When Sc3AlN4 (C2/m) is calculated with LDA, the calculated band-gap energy is 0.17 eV.
We ran HSE on Hg2 Mg1 S1 Se2 (No. 36) and found that its calculated band-gap energy is 1.29 eV.
We ran HSE03 on In1 S2 Sc1 (No. 194) and found that its calculated band-gap energy is 0.80 eV.
When ordered Mg<sub>0.5</sub>Zn<sub>0.5</sub>SiN<sub>2</sub> (No. 82) is calculated with GLLB-SC, the calculated band-gap energy is 5.67 eV.